Crystal & Case & Method & Remark & Result \\
\hline
(101)-oriented alpha-cristobalite SiO2 with 4.9 Q3 Si-OH surface sites per nm² & band of the C-C stretch of CH bonded to two C (mixed with the skeletal bend at CH bonded to two C; bend of CH bonded to two C; the 4th highest in wavenumber of 4 such; one mode per cell) at the reacting site after the step O-H* + SiPh(OMe)3 → O-SiPh(OMe)2* + MeOH, simulation cell of 1.6 nm² & r2SCAN+rVV10 & the product may have lower forms & average interatomic distance in the bonds that stretch 1.391 Å; Cartesian force constant of the bonded pair projected onto the bond axis 32.5 eV/Å²; weight of the assigned motion in the band 41 % \\
clean Si(001)-2×1 & band of the Ge-H stretch of GeH bonded to three Si (one mode per cell) at the reacting site after the step SiH4(g) → SiH3* + H* (at neighbouring atoms of two dimers in one row (bare Ge and bare Ge)), 2.4 nm² cell & r2SCAN+rVV10 & the product may have lower forms & average interatomic distance in the bonds that stretch 1.541 Å; Cartesian force constant of the bonded pair projected onto the bond axis 14.9 eV/Å² \\